Computed values

r2SCAN+rVV10 run on KBi₂CdO₆ (P1̄) finished: magnetization M = 0.00 μB/atom
DFT (r2SCAN) run on Cs5Ni4O9 (Immm) (remark: the magnetic order is undecided) finished: magnetization M = 0.28 μB/atom
r2SCAN+D4 run on PtAu₂I₄ (I4/m) finished: magnetization M = 0.00 μB/atom
DFT (r2SCAN) run on orthorhombic TmCrO₃ (remark: 4f moments left out) finished: magnetization M = 0.00 μB/atom
DFT (r2SCAN) run on La3Pd3Bi4 (I-43d) finished: magnetization M = 0.00 μB/atom
DFT (r2SCAN) run on BaLaTi₂O₆ (Fm3̄m) (remark: the magnetic order is undecided) finished: magnetization M = 0.03 μB/atom
DFT (r2SCAN) run on BaSr₂CaZn₄ (Pmmn) finished: magnetization M = 0.00 μB/atom
DFT (r2SCAN) run on NaGaH₄ (C222₁) finished: magnetization M = 0.00 μB/atom